formula; space group; system; theory; result
PbBr2; I4_1/amd; temperature: 300; PET-OMAD, anharmonic (SCPH) (on a structure that the potential relaxed and DFT didn't); "static frequency of the softest supercell mode at 300 K from SCPH with an MLIP 7 cm^-1; static frequency of the softest cell-doubling mode at 300 K (SCPH, machine-learned potential) 9 cm^-1; anharmonicity metric σ_A (MLFF-based SCPH, T = 300 K) 0.44; MLIP-based SCPH lattice vibrational free energy at 300 K -101.4 meV/atom"
BaSrPd; P213; temperature: 300; PET-OMAD, anharmonic (SCPH), on a structure that the potential relaxed and DFT didn't; "static frequency of the softest supercell mode at 300 K from SCPH with an MLIP -17 cm^-1; static frequency of the softest cell-doubling mode at 300 K (SCPH, machine-learned potential) 15 cm^-1; anharmonicity metric σ_A (MLFF-based SCPH, T = 300 K) 0.33"